Computed values

A defect pair of substitutional Pt and substitutional Ga in Si (total magnetic moment 0 μB for q = +1 and 1 μB for q = 0) was studied in DD-r²SCAN (remark: from an extrapolated curve; such barriers missed their lab check, and real ones can be far lower), where its classical electron capture barrier at charge +1 from the configuration coordinate diagram equals 0.77 eV and its classical activation energy for hole capture at charge 0, from the CC diagram equals 0.26 eV.
Within HISS, a vacancy of Hf in monoclinic HfO2 [P21/c] (net spin 1 μB at charge +1 and 0 μB at charge 0) (remark: the same atoms are lower as another defect; the host also self-traps holes; such barriers missed their lab check, and real ones can be far lower) is found to have a classical activation energy for hole capture at charge 0, from the CC diagram of 0.00 eV and a hole capture barrier from Marcus theory (initial charge state 0) of 0.01 eV.
A defect pair of an O monovacancy and As replacing Si in α-quartz SiO2 [P3221, No. 154] (spin state with total moment 0 μB for defect charge +1 and 1 μB for defect charge 0, metastable form of the defect at charge 0) was studied in HSE06 (remark: one vibration describes it poorly; from an extrapolated curve; such barriers missed their lab check, and real ones can be far lower), where its classical electron capture barrier at charge +1 from the configuration coordinate diagram equals 0.08 eV and its Marcus electron-capture barrier, q = +1 equals 0.02 eV.
Mn on Si's site in 4H-SiC [P63mc] (on the hexagonal site of Si, net spin 2 μB at charge +1 and 3 μB at charge 0) was studied in r2SCAN (remark: from an extrapolated curve; such barriers missed their lab check, and real ones can be far lower), where its classical electron capture barrier at charge +1 from the configuration coordinate diagram equals 1.06 eV.
Within HISS, a Ga monovacancy in InGaZnO4 [P2/m, No. 10] (no cation disorder, net spin moment per supercell 1 μB in charge state 0 and 0 μB in charge state -1) (remark: one charge is never the lowest (negative U); the same atoms are lower as another defect; from an extrapolated curve; such barriers missed their lab check, and real ones can be far lower) is found to have a classical activation energy for hole capture at charge -1, from the CC diagram of 0.14 eV.
Within DD-r²SCAN, F on N's site next to a vacancy of Ga in wurtzite GaN [P63mc] (net spin 1 μB at charge 0 and 0 μB at charge -1) (remark: such barriers missed their lab check, and real ones can be far lower) is found to have a classical electron capture barrier at charge 0 from the configuration coordinate diagram of 0.49 eV, a Marcus electron-capture barrier, q = 0 of 0.58 eV and a hole capture barrier from Marcus theory (initial charge state -1) of 0.54 eV.
Within DD-r²SCAN, W on Ga's site in β-Ga2O3 [C2/m] (on the Ga site with 6 O neighbours at a mean 2.00 Å, net spin 0 μB at charge +3 and 1 μB at charge +2) (remark: from an extrapolated curve; such barriers missed their lab check, and real ones can be far lower) is found to have a classical electron capture barrier at charge +3 from the configuration coordinate diagram of 0.77 eV.
Interstitial Ag in beta-Si3N4 [P63/m] (net spin 0 μB at charge -1 and 1 μB at charge -2) was studied in DD-r²SCAN (remark: one charge is never the lowest (negative U); from an extrapolated curve; such barriers missed their lab check, and real ones can be far lower), where its classical electron capture barrier at charge -1 from the configuration coordinate diagram equals 0.41 eV, its Marcus electron-capture barrier, q = -1 equals 0.17 eV and its hole capture barrier from Marcus theory (initial charge state -2) equals 1.77 eV.
Within r2SCAN, the H interstitial in monoclinic ZrO2 (spin state with total moment 1 μB for defect charge 0 and 0 μB for defect charge -1, metastable form of the defect at charge 0) (remark: one charge is never the lowest (negative U); such barriers missed their lab check, and real ones can be far lower) is found to have a classical electron capture barrier at charge 0 from the configuration coordinate diagram of 0.03 eV and a Marcus electron-capture barrier, q = 0 of 0.06 eV.
Within HSE06, the Rh interstitial in alpha-Al2O3 [R-3c, No. 167] (total magnetic moment 1 μB for q = 0 and 0 μB for q = -1) (remark: one vibration describes it poorly; such barriers missed their lab check, and real ones can be far lower) is found to have a classical electron capture barrier at charge 0 from the configuration coordinate diagram of 0.09 eV, a Marcus electron-capture barrier, q = 0 of 0.02 eV and a hole capture barrier from Marcus theory (initial charge state -1) of 2.03 eV.